{"compound": "In2TeSe", "space_group": "R3m", "method": "PBE+D3(BJ)", "Voigt–Reuss–Hill shear modulus [GPa]": 14.28, "Young's modulus E in the Hill approximation [GPa]": 36.04, "elastic stiffness constant C11 [GPa]": 56.62, "elastic stiffness constant C12 [GPa]": 17.71, "elastic stiffness constant C13 [GPa]": 12.99, "elastic stiffness constant C33 [GPa]": 34.16}
{"compound": "Mo7CrN8", "space_group": "P3m1, no. 156", "system": "+3.6% (0001) biaxial strain", "method": "WC", "remark": "doubtful: the average over energy may be far from the value at the Fermi level itself, and can even change the other way", "near-Fermi-level density of states (DOS, window half-width ≈ 0.4 eV) [states/eV per atom]": 0.420}
{"compound": "MgHfZr2", "space_group": "Pmm2, no. 25", "system": "at 2 GPa", "method": "PET-MAD-S 1.6 (machine-learned potential)", "atomic volume [Å^3/atom]": 22}
{"compound": "PtSSe", "system": "sheet, -3% biaxial strain in its plane", "method": "LDA", "CBM depth below vacuum [eV]": 4.6}